Calculated properties

ZrNi4P2 (P42/mnm) by phonons alone in r2SCAN, at 300 K → electronic mean free path ℓ at T = 300 K from r²SCAN, with any spin–orbit coupling correction included 3.2 nm, phonon-limited electrical resistivity at 300 K (r2SCAN, including any spin-orbit correction) 42.97 uOhm cm
rock-salt SnAs by the Boltzmann equation for a metal (on r2SCAN's electron-phonon coupling, with PBEsol's spin-orbit correction) → electronic mean free path ℓ at T = 300 K from r²SCAN, with any spin–orbit coupling correction included 10.1 nm, phonon-limited electrical resistivity at 300 K (r2SCAN, including any spin-orbit correction) 9.64 uOhm cm, r2SCAN resistivity of a square wire of width 8 nm at 300 K, including any spin-orbit correction 16.1 uOhm cm, electron Drude lifetime τ_D at T = 300 K from r2SCAN, with spin–orbit correction if any 6.6 fs, resistivity anisotropy ρ_max/ρ_min (r2SCAN, with any spin-orbit correction) 1.00, lowest principal value of ρ_e-ph at 300 K from r2SCAN with any correction for spin-orbit interaction 9.64 uOhm cm
Ba5YO6 (C2/m) by phonons alone in r2SCAN, at 300 K → electronic mean free path ℓ at T = 300 K from r²SCAN, with any spin–orbit coupling correction included 7.5 nm, phonon-limited electrical resistivity at 300 K (r2SCAN, including any spin-orbit correction) 57.87 uOhm cm
Zr2TiRh3 (Immm) by phonons alone in r2SCAN, at 300 K → electronic mean free path ℓ at T = 300 K from r²SCAN, with any spin–orbit coupling correction included 12.4 nm, ρ_ph(300 K) 15.61 uOhm cm
Hf2MoTl (P4/mmm) by the Boltzmann equation for a metal (on r2SCAN's electron-phonon coupling, with PBEsol's spin-orbit correction) → electronic mean free path ℓ at T = 300 K from r²SCAN, with any spin–orbit coupling correction included 5.9 nm, ρ_ph(300 K) 36.57 uOhm cm, r2SCAN resistivity of a square wire of width 8 nm at 300 K, including any spin-orbit correction 53.2 uOhm cm, electron Drude lifetime τ_D at T = 300 K from r2SCAN, with spin–orbit correction if any 9.5 fs, resistivity anisotropy ρ_max/ρ_min (r2SCAN, with any spin-orbit correction) 1.10, lowest principal value of ρ_e-ph at 300 K from r2SCAN with any correction for spin-orbit interaction 35.47 uOhm cm
Nb2Cu (Fmmm) by phonons alone in r2SCAN, at 300 K → electronic mean free path ℓ at T = 300 K from r²SCAN, with any spin–orbit coupling correction included 5.5 nm, phonon-limited electrical resistivity at 300 K (r2SCAN, including any spin-orbit correction) 19.01 uOhm cm
SmNbB4 (P6/mmm) by phonons alone in r2SCAN, at 300 K → electronic mean free path ℓ at T = 300 K from r²SCAN, with any spin–orbit coupling correction included 25.9 nm, phonon-limited electrical resistivity at 300 K (r2SCAN, including any spin-orbit correction) 8.35 uOhm cm
RaNb7O9 (P4/mmm) by the Boltzmann equation for a metal (on r2SCAN's electron-phonon coupling, with PBEsol's spin-orbit correction) → electronic mean free path ℓ at T = 300 K from r²SCAN, with any spin–orbit coupling correction included 9.1 nm, ρ_ph(300 K) 36.55 uOhm cm, r2SCAN resistivity of a square wire of width 8 nm at 300 K, including any spin-orbit correction 48.2 uOhm cm, electron Drude lifetime τ_D at T = 300 K from r2SCAN, with spin–orbit correction if any 16.2 fs, resistivity anisotropy ρ_max/ρ_min (r2SCAN, with any spin-orbit correction) 4.59, lowest principal value of ρ_e-ph at 300 K from r2SCAN with any correction for spin-orbit interaction 27.02 uOhm cm
Ti2InN (P63/mmc) by phonons alone in r2SCAN, at 300 K → electronic mean free path ℓ at T = 300 K from r²SCAN, with any spin–orbit coupling correction included 6.7 nm, ρ_ph(300 K) 33.65 uOhm cm
Sc2B3C2 (Cmmm) by phonons alone in r2SCAN, at 300 K → electronic mean free path ℓ at T = 300 K from r²SCAN, with any spin–orbit coupling correction included 7.1 nm, phonon-limited electrical resistivity at 300 K (r2SCAN, including any spin-orbit correction) 21.58 uOhm cm
Zr2TiN (Immm) by phonons alone in r2SCAN, at 300 K → electronic mean free path ℓ at T = 300 K from r²SCAN, with any spin–orbit coupling correction included 5.0 nm, phonon-limited electrical resistivity at 300 K (r2SCAN, including any spin-orbit correction) 35.18 uOhm cm
K2Pd2Sn (P-3m1) by the Boltzmann equation for a metal (on r2SCAN's electron-phonon coupling, with PBEsol's spin-orbit correction) → electronic mean free path ℓ at T = 300 K from r²SCAN, with any spin–orbit coupling correction included 7.8 nm, ρ_ph(300 K) 30.94 uOhm cm, r2SCAN resistivity of a square wire of width 8 nm at 300 K, including any spin-orbit correction 34.7 uOhm cm, electron Drude lifetime τ_D at T = 300 K from r2SCAN, with spin–orbit correction if any 9.8 fs, resistivity anisotropy ρ_max/ρ_min (r2SCAN, with any spin-orbit correction) 4.60, lowest principal value of ρ_e-ph at 300 K from r2SCAN with any correction for spin-orbit interaction 22.87 uOhm cm
Ti5Ge3 (P63/mcm) by phonons alone in r2SCAN, at 300 K → electronic mean free path ℓ at T = 300 K from r²SCAN, with any spin–orbit coupling correction included 4.4 nm, phonon-limited electrical resistivity at 300 K (r2SCAN, including any spin-orbit correction) 56.50 uOhm cm
Hf2InN (P63/mmc) by the Boltzmann equation for a metal (on r2SCAN's electron-phonon coupling, with PBEsol's spin-orbit correction) → electronic mean free path ℓ at T = 300 K from r²SCAN, with any spin–orbit coupling correction included 7.2 nm, phonon-limited electrical resistivity at 300 K (r2SCAN, including any spin-orbit correction) 27.18 uOhm cm, r2SCAN resistivity of a square wire of width 8 nm at 300 K, including any spin-orbit correction 46.9 uOhm cm, electron Drude lifetime τ_D at T = 300 K from r2SCAN, with spin–orbit correction if any 12.2 fs, resistivity anisotropy ρ_max/ρ_min (r2SCAN, with any spin-orbit correction) 1.37, lowest principal value of ρ_e-ph at 300 K from r2SCAN with any correction for spin-orbit interaction 24.74 uOhm cm
Sc6Se5 (C2/m) by phonons alone in r2SCAN, at 300 K → electronic mean free path ℓ at T = 300 K from r²SCAN, with any spin–orbit coupling correction included 2.9 nm, ρ_ph(300 K) 115.55 uOhm cm
Ti3ON3 (I-43m) by phonons alone in r2SCAN, at 300 K → electronic mean free path ℓ at T = 300 K from r²SCAN, with any spin–orbit coupling correction included 2.8 nm, phonon-limited electrical resistivity at 300 K (r2SCAN, including any spin-orbit correction) 140.20 uOhm cm
PtTe2 (P-3m1) by the Boltzmann equation for a metal (on r2SCAN's electron-phonon coupling, with PBEsol's spin-orbit correction) → electronic mean free path ℓ at T = 300 K from r²SCAN, with any spin–orbit coupling correction included 7.2 nm, phonon-limited electrical resistivity at 300 K (r2SCAN, including any spin-orbit correction) 38.03 uOhm cm, r2SCAN resistivity of a square wire of width 8 nm at 300 K, including any spin-orbit correction 64.5 uOhm cm, Drude relaxation time at 300 K 11.2 fs, resistivity anisotropy ρ_max/ρ_min (r2SCAN, with any spin-orbit correction) 1.01, lowest principal value of ρ_e-ph at 300 K from r2SCAN with any correction for spin-orbit interaction 37.67 uOhm cm
Sc2N (R-3m) by phonons alone in r2SCAN, at 300 K → electronic mean free path ℓ at T = 300 K from r²SCAN, with any spin–orbit coupling correction included 4.5 nm, ρ_ph(300 K) 32.04 uOhm cm
SrMgZnSn2 (P4/nmm) by the Boltzmann equation for a metal (on r2SCAN's electron-phonon coupling, with PBEsol's spin-orbit correction) → electronic mean free path ℓ at T = 300 K from r²SCAN, with any spin–orbit coupling correction included 12.9 nm, phonon-limited electrical resistivity at 300 K (r2SCAN, including any spin-orbit correction) 22.90 uOhm cm, r2SCAN resistivity of a square wire of width 8 nm at 300 K, including any spin-orbit correction 40.2 uOhm cm, electron Drude lifetime τ_D at T = 300 K from r2SCAN, with spin–orbit correction if any 11.9 fs, maximum-to-minimum directional resistivity ratio 18.85, phonon-limited resistivity along the most conductive direction at 300 K 15.67 uOhm cm
Sc3AsSe2 (Immm) by phonons alone in r2SCAN, at 300 K → electronic mean free path ℓ at T = 300 K from r²SCAN, with any spin–orbit coupling correction included 5.9 nm, ρ_ph(300 K) 24.29 uOhm cm
IrAuIn4 (P4/mmm) by the Boltzmann equation for a metal (on r2SCAN's electron-phonon coupling, with PBEsol's spin-orbit correction) → electronic mean free path ℓ at T = 300 K from r²SCAN, with any spin–orbit coupling correction included 10.0 nm, ρ_ph(300 K) 12.16 uOhm cm, r2SCAN resistivity of a square wire of width 8 nm at 300 K, including any spin-orbit correction 23.7 uOhm cm, electron Drude lifetime τ_D at T = 300 K from r2SCAN, with spin–orbit correction if any 10.4 fs, resistivity anisotropy ρ_max/ρ_min (r2SCAN, with any spin-orbit correction) 1.25, lowest principal value of ρ_e-ph at 300 K from r2SCAN with any correction for spin-orbit interaction 11.34 uOhm cm
orthorhombic Y3Ge5 by phonons alone in r2SCAN, at 300 K → electronic mean free path ℓ at T = 300 K from r²SCAN, with any spin–orbit coupling correction included 3.0 nm, ρ_ph(300 K) 123.08 uOhm cm
Hf2TlC MAX phase by the Boltzmann equation for a metal (on r2SCAN's electron-phonon coupling, with PBEsol's spin-orbit correction) → electronic mean free path ℓ at T = 300 K from r²SCAN, with any spin–orbit coupling correction included 17.5 nm, phonon-limited electrical resistivity at 300 K (r2SCAN, including any spin-orbit correction) 13.03 uOhm cm, r2SCAN resistivity of a square wire of width 8 nm at 300 K, including any spin-orbit correction 19.9 uOhm cm, electron Drude lifetime τ_D at T = 300 K from r2SCAN, with spin–orbit correction if any 23.2 fs, maximum-to-minimum directional resistivity ratio 8.50, phonon-limited resistivity along the most conductive direction at 300 K 9.20 uOhm cm
Y3As2Te (P-3m1) by the Boltzmann equation for a metal (on r2SCAN's electron-phonon coupling, with PBEsol's spin-orbit correction) → electronic mean free path ℓ at T = 300 K from r²SCAN, with any spin–orbit coupling correction included 15.3 nm, ρ_ph(300 K) 19.95 uOhm cm, r2SCAN resistivity of a square wire of width 8 nm at 300 K, including any spin-orbit correction 41.7 uOhm cm, electron Drude lifetime τ_D at T = 300 K from r2SCAN, with spin–orbit correction if any 21.2 fs, resistivity anisotropy ρ_max/ρ_min (r2SCAN, with any spin-orbit correction) 2.98, lowest principal value of ρ_e-ph at 300 K from r2SCAN with any correction for spin-orbit interaction 15.53 uOhm cm